DFT results

According to PBEsol, monoclinic MnPt₂Co₃ (#12) (+1.5% axial strain in the [010] direction) has a magnetic moment of 1.40 μB/atom.